First-principles data

[r2SCAN ΔSCF on r2SCAN+rVV10 geometries] bare, unpassivated (001) surface of the C54 polymorph of TiSi2, Si atom (bonded to 2 Si and 2 Ti of the surface) of reacted SiI4 (split into Si (on Si and Ti) and 4 × I (on Ti)), coverage 0.64 per nm² (remark: not checked against measurements; the thin slab distorts; the surface is metastable, as it has a lower form; other products may be lower): core-level Si 2p3/2 binding-energy shift (relative to Si bonded to 4 I in gaseous SiI4, after adding the adsorbate-free surface's work function) = -6.80 eV, initial-state part of the Si 2p3/2 shift (relative to Si bonded to 4 I in gaseous SiI4, after adding the adsorbate-free surface's work function) = -4.35 eV, final-state (screening) part of the Si 2p3/2 shift (relative to Si bonded to 4 I in gaseous SiI4, after adding the adsorbate-free surface's work function) = -2.45 eV